Simulation summary

WC gives UPt [No. 63] (remark: doubtful: this method may have relaxed the cell to another structure than the given one) a magnetization M of 0.44 μB per atom. In experiments on it, the saturation moment per atom is 0.113 μB (CrB type).
PBEsol+U gives U3O8 [P-31m] a magnetization M of 0.18 μB per atom.
PBEsol+SOC predicts that BaPbFeNbO₆ [No. 216] has a magnetization M of 0.49 μB per atom.
r²SCAN+D3(BJ)-ATM gives the (100) surface of Rb2VCl3F [Immm] (6.3 Å film) (remark: not the ground state) a magnetization M of 0.43 μB per atom.
GGA-PBEsol gives the (101) facet of VRu₃Ge₂ [No. 123] (8.5 Å film) a magnetization M of 0.00 μB per atom.
GGA-PBEsol predicts that UIr₂Ge₂ [No. 129] (remark: not the ground state) has a magnetization M of 0.29 μB per atom.
HSE predicts that the (0001) facet of Mn₂Bi₃ [No. 167] (8.7 Å film) has a magnetization M of 1.61 μB per atom.
HLE17 predicts that FeNi₆ [No. 148] has a magnetization M of 0.89 μB per atom.
r²SCAN predicts that Fe2Pd5Pt [I4/mmm] has a magnetization M of 1.12 μB per atom.
HSE predicts that the (001) facet of CrAu₈Ag₂ [No. 2] (7.6 Å film) (remark: not the ground state) has a magnetization M of 0.41 μB per atom.
GGA-PBEsol predicts that a slab model of the (100) surface of Zn₂Ge₃O₈ (about 10 Å thick (on the ordered crystal's own axes), with Cu for the outermost Zn) has a magnetization M of 0.08 μB per atom.
PBEsol+SOC predicts that Ti6Ga2C [Fm-3m] has a magnetization M of 0.22 μB per atom.